We ran transition-state theory on rev-vdW-DF2//r²SCAN+rVV10 on the reaction O-H* + Mo(PhEt)2 → O-Mo(PhEt)(PhEt·H)* (Mo(PhEt)2 = bis(ethylbenzene)molybdenum) on OH-terminated amorphous SiO2 (4.1 OH nm⁻²) (1.45 nm² cell, gas at 10 Pa) (remark: this method missed its lab check on sticking probabilities; a lower path may exist; an approximate top, which may be no true saddle; one patch of a glass that a learned potential made; the slab has a lower form) and found that its k_B T² d ln k/dT for the reaction from the adsorbed state at 250 °C is 1.00 eV, its log10 of the surface reaction rate constant relative to the adsorbed state, k in s⁻¹, T = 250 °C is 3.1, its log10(k_rev/s⁻¹) at 250 °C is 4.5 and its base-10 logarithm of the per-site forward rate in s⁻¹ at 250 °C, assuming no reverse reaction is -2.3.